{"formula": "Na2BaBiH", "sg": "P4/mmm", "xc": "r2SCAN+rVV10 shifted to the HSE06 gap", "refractive index at 589 nm (across c)": 3.59, "refractive index at 589 nm (along c)": 3.74}
{"formula": "rubidium thallium calcium bromide RbTlCaBr6", "sg": "P-31c", "xc": "r2SCAN+rVV10", "field gradient Vzz (Ca) [×10²¹ V/m²]": 0.21, "field gradient's asymmetry (Ca)": 0.00, "quadrupole coupling size (Ca) [MHz]": 0.204, "highest NQR line (Ca) [MHz]": 0.044, "field gradient Vzz (Br) [×10²¹ V/m²]": 26.2, "field gradient's asymmetry (Br)": 0.37}
{"formula": "double perovskite Sr2NiReO6", "xc": "r2SCAN+U", "density [g/cm³]": 7.03}
{"formula": "strontium cobalt phosphide SrCo2P4", "sg": "I4/mmm", "xc": "DFT-r2SCAN", "magnetisation [T]": 0.073, "spin polarisation at Fermi level [%]": 4}